Simulation summary

[r2SCAN] NaTmS2 (R-3m): 1D u_rms(Na) at 0 K = 0.071 angstrom, 1D u_rms(Tm) at 0 K = 0.034 angstrom, 1D u_rms(S) at 0 K = 0.050 angstrom
[r2SCAN] AgZn2GaS4 (I-42m): 1D u_rms(Ag) at 0 K = 0.051 angstrom, 1D u_rms(Zn) at 0 K = 0.049 angstrom, 1D u_rms(Ga) at 0 K = 0.043 angstrom, 1D u_rms(S) at 0 K = 0.050 angstrom
[r2SCAN] melilite-type Sr2MgSi2O7: 1D u_rms(Sr) at 0 K = 0.041 angstrom, 1D u_rms(Mg) at 0 K = 0.050 angstrom, 1D u_rms(Si) at 0 K = 0.042 angstrom, 1D u_rms(O) at 0 K = 0.059 angstrom
[r²SCAN+rVV10] Al2SbTe4 (P4/nnc): 1D u_rms(Al) at 0 K = 0.056 angstrom, 1D u_rms(Sb) at 0 K = 0.044 angstrom, 1D u_rms(Te) at 0 K = 0.042 angstrom
[r2SCAN] CuRhSnS4 (Imma): 1D u_rms(Cu) at 0 K = 0.050 angstrom, 1D u_rms(Rh) at 0 K = 0.032 angstrom, 1D u_rms(Sn) at 0 K = 0.036 angstrom, 1D u_rms(S) at 0 K = 0.046 angstrom
[r2SCAN] NaTm(SO4)2 (P21/m): 1D u_rms(Na) at 0 K = 0.073 angstrom, 1D u_rms(Tm) at 0 K = 0.033 angstrom, 1D u_rms(S) at 0 K = 0.042 angstrom, 1D u_rms(O) at 0 K = 0.062 angstrom
[r2SCAN] Ba6Mg7H26 (Immm): 1D u_rms(Ba) at 0 K = 0.040 angstrom, 1D u_rms(Mg) at 0 K = 0.059 angstrom, 1D u_rms(H) at 0 K = 0.147 angstrom
[r2SCAN] AlGeP (P3m1): 1D u_rms(Al) at 0 K = 0.051 angstrom, 1D u_rms(Ge) at 0 K = 0.040 angstrom, 1D u_rms(P) at 0 K = 0.048 angstrom
[r2SCAN] ScFe2Si2 (Pbcm): 1D u_rms(Sc) at 0 K = 0.042 angstrom, 1D u_rms(Fe) at 0 K = 0.038 angstrom, 1D u_rms(Si) at 0 K = 0.046 angstrom
[r²SCAN+rVV10] ordered InSb0.5As0.5 (P-4m2): 1D u_rms(In) at 0 K = 0.043 angstrom, 1D u_rms(Sb) at 0 K = 0.040 angstrom, 1D u_rms(As) at 0 K = 0.044 angstrom
[r²SCAN+rVV10] In2BiAs (I-42d): 1D u_rms(In) at 0 K = 0.045 angstrom, 1D u_rms(Bi) at 0 K = 0.038 angstrom, 1D u_rms(As) at 0 K = 0.045 angstrom
[r2SCAN] LaBiCu2O2S2 (P4mm): 1D u_rms(La) at 0 K = 0.033 angstrom, 1D u_rms(Bi) at 0 K = 0.032 angstrom, 1D u_rms(Cu) at 0 K = 0.061 angstrom, 1D u_rms(O) at 0 K = 0.056 angstrom, 1D u_rms(S) at 0 K = 0.053 angstrom